crystal	space group	system	functional	remark	principal ²⁷Al hyperfine value (smallest in size) [MHz]	principal ²⁷Al hyperfine value (middle in size) [MHz]	principal ²⁷Al hyperfine value (largest in size) [MHz]
theta-Al$_2$O$_3$	C2/m	($\mathrm{F_{O}}$ + $\mathrm{V_{O}}$) complex, charge 0, spin 1/2, on the O site with 3 Al at a mean 1.83 Å and the O site with 3 Al at a mean 1.79 Å, about C1 symmetry, nucleus: Al with 2 O at 1.82 to 1.85 Å and 1 Al at 2.46 Å, with the most spin	HSE06	the isotropic part lacks core polarization	-19.0	-20.6	80.9